{"compound": "monoclinic Cs₂HgUCl₆ (cesium mercury uranium chloride)", "space_group": "P2₁/m", "method": "r2SCAN+rVV10", "cesium 5p occupation number per atom": 6.0, "mean energy of the filled cesium 5p states measured from the valence band edge [eV]": -8.11, "mercury 5d occupation number per atom": 10, "mean energy of the filled mercury 5d states measured from the valence band edge [eV]": -5.01, "uranium 6d occupation number per atom": 2.2, "uranium 5f occupation number per atom": 2.8}
{"compound": "hexagonal Ba-Pd-Bi compound BaPdBi", "space_group": "P6₃/mmc", "method": "r2SCAN+rVV10", "barium 5p occupation number per atom": 6.0, "centroid of the occupied Ba 5p PDOS (EF = 0) [eV]": -13.31, "palladium 4d occupation number per atom": 9.5, "centroid of the occupied Pd 4d PDOS (EF = 0) [eV]": -2.31, "bismuth 6s occupation number per atom": 1.8, "centroid of the occupied Bi 6s PDOS (EF = 0) [eV]": -10.41}